Compound & Symmetry & System & Functional & Average nearest-neighbor distance [Å] & Distance between the top and bottom atomic planes of the slab [Å] & Closest atom–atom distance [Å] \\
\hline
NiSrF$_6$ & #166 & (11-20) facet, 3.6 Å thick & hybrid DFT (HSE06) & 1.868 & 2.447 & 1.770 \\